Calculated properties

Task: estimate the PBEsol on HSE06 geometries result for the molybdenum interstitial (Mo(i)) in GaN (charge +1, spin 1/2, about C3v symmetry, nucleus: Ga with 4 N at 1.92 to 1.95 Å, 4.13 Å from the atom with the most spin, mean of 3 alike).
Answer: e²qQ/h for ⁶⁹Ga 5.54 MHz and N↑ − N↓ in the atom's Voronoi cell 0.002 electrons